Simulation summary

With GFN1-xTB (tight binding), we obtain for Al2PAs in R-3m (on the lattice of Ga2PAs) an elastic tensor component C44 of 21.72 GPa, a Hill-averaged Poisson ratio of 0.275, a polycrystalline longitudinal elastic wave velocity vl of 5.036 km s⁻¹, a transverse wave speed cT in a polycrystalline solid of 2.805 km s⁻¹ and an elastic Debye temperature θD of 320.6 K.
With MACE-MPA-0+D3(BJ) (machine-learned potential), we obtain for SrLa₂HfO₆ in R3̄ an elastic tensor component C44 of 42.00 GPa, a Hill-averaged Poisson ratio of 0.265, a polycrystalline longitudinal elastic wave velocity vl of 4.947 km s⁻¹, a transverse wave speed cT in a polycrystalline solid of 2.796 km s⁻¹ and an elastic Debye temperature θD of 367.9 K.
With r2SCAN+rVV10, we obtain for Zr₂MnFeIr₂Al₂ in P4̄m2 (remark: doubtful) an elastic tensor component C44 of 95.68 GPa, an orbital magnetic moment of the most magnetic element of 0.024 μ_B, a Hill-averaged Poisson ratio of 0.340, a polycrystalline longitudinal elastic wave velocity vl of 5.112 km s⁻¹, a transverse wave speed cT in a polycrystalline solid of 2.515 km s⁻¹ and an elastic Debye temperature θD of 337.1 K.
With EAM (force field), we obtain for MgZr₄Co₅ in P4/mmm an elastic tensor component C44 of 71.19 GPa, a Hill-averaged Poisson ratio of 0.349, a polycrystalline longitudinal elastic wave velocity vl of 4.907 km s⁻¹, a transverse wave speed cT in a polycrystalline solid of 2.365 km s⁻¹ and an elastic Debye temperature θD of 312.3 K.
With PET-MAD-S 1.6 (machine-learned potential), we obtain for In4Ga2AlP7 in R3m an elastic tensor component C44 of 33.10 GPa, a Hill-averaged Poisson ratio of 0.275, a HV (empirical estimate) of 5.565 GPa, a polycrystalline longitudinal elastic wave velocity vl of 5.273 km s⁻¹, a transverse wave speed cT in a polycrystalline solid of 2.936 km s⁻¹ and an elastic Debye temperature θD of 340.4 K.
With PET-OMAD-S (machine-learned potential), we obtain for InGa₃P₃Sb in P3m1 an elastic tensor component C44 of 26.43 GPa, a Hill-averaged Poisson ratio of 0.288, a HV (empirical estimate) of 4.861 GPa, a polycrystalline longitudinal elastic wave velocity vl of 4.757 km s⁻¹, a transverse wave speed cT in a polycrystalline solid of 2.595 km s⁻¹ and an elastic Debye temperature θD of 301.3 K.
Calculations on Co₃Ni in I4/mmm with MEAM (force field) yield an elastic tensor component C44 of 110.3 GPa, a Hill-averaged Poisson ratio of 0.305, a polycrystalline longitudinal elastic wave velocity vl of 6.088 km s⁻¹, a transverse wave speed cT in a polycrystalline solid of 3.227 km s⁻¹ and an elastic Debye temperature θD of 482.4 K.
With PET-MAD-S 1.6 (machine-learned potential), we obtain for PbCd₄Se₅ in I4/mmm an elastic tensor component C44 of 25.34 GPa, a Hill-averaged Poisson ratio of 0.284, a polycrystalline longitudinal elastic wave velocity vl of 3.684 km s⁻¹, a transverse wave speed cT in a polycrystalline solid of 2.024 km s⁻¹ and an elastic Debye temperature θD of 231.8 K.
With PET-OMat-S (machine-learned potential), we obtain for Ti₂Rh₂CoCuAl₂ in P4̄m2 an elastic tensor component C44 of 92.79 GPa, a Hill-averaged Poisson ratio of 0.331, a polycrystalline longitudinal elastic wave velocity vl of 5.888 km s⁻¹, a transverse wave speed cT in a polycrystalline solid of 2.963 km s⁻¹ and an elastic Debye temperature θD of 412.3 K.
With SevenNet-0 (machine-learned potential), we obtain for NbRuCo2 in I4/mmm (remark: doubtful: it relaxed to a cell whose proportions differ from the given one's by over 8%) an elastic tensor component C44 of 64.62 GPa, a Hill-averaged Poisson ratio of 0.402, a polycrystalline longitudinal elastic wave velocity vl of 5.322 km s⁻¹, a transverse wave speed cT in a polycrystalline solid of 2.159 km s⁻¹ and an elastic Debye temperature θD of 309.8 K.
With SevenNet-0 (machine-learned potential), we obtain for PbHg₂SeTe₂ in P3m1 an elastic tensor component C44 of 3.75 GPa, a Hill-averaged Poisson ratio of 0.409, a polycrystalline longitudinal elastic wave velocity vl of 2.352 km s⁻¹, a transverse wave speed cT in a polycrystalline solid of 0.923 km s⁻¹ and an elastic Debye temperature θD of 92.88 K.
With PET-OMat-S (machine-learned potential), we obtain for Co₅NiCu in I4mm an elastic tensor component C44 of 127.3 GPa, a Hill-averaged Poisson ratio of 0.286, a polycrystalline longitudinal elastic wave velocity vl of 5.634 km s⁻¹, a transverse wave speed cT in a polycrystalline solid of 3.082 km s⁻¹ and an elastic Debye temperature θD of 460.1 K.
Calculations on TiP in Fm3̄m with DFT-PBEsol yield an elastic tensor component C44 of 55.70 GPa, a Hill-averaged Poisson ratio of 0.258, a polycrystalline longitudinal elastic wave velocity vl of 7.781 km s⁻¹, a transverse wave speed cT in a polycrystalline solid of 4.443 km s⁻¹ and an elastic Debye temperature θD of 595.7 K.
Calculations on MgNa₂SnSe₄ in I4̄ with DFT-PBEsol yield an elastic tensor component C44 of 11.12 GPa.
Calculations on MoIr₇ in P6̄m2 (lattice fixed to that of MoCo₇) with DFT (r2SCAN) yield an elastic tensor component C44 of 265.6 GPa, a Hill-averaged Poisson ratio of 0.339, a polycrystalline longitudinal elastic wave velocity vl of 7.708 km s⁻¹, a transverse wave speed cT in a polycrystalline solid of 3.801 km s⁻¹ and an elastic Debye temperature θD of 568.9 K.
Calculations on Cd₅HgS₃Se₃ in P3m1 with Stillinger-Weber (force field) yield an elastic tensor component C44 of 30.13 GPa, a Hill-averaged Poisson ratio of 0.261, a polycrystalline longitudinal elastic wave velocity vl of 4.202 km s⁻¹, a transverse wave speed cT in a polycrystalline solid of 2.391 km s⁻¹ and an elastic Debye temperature θD of 266.1 K.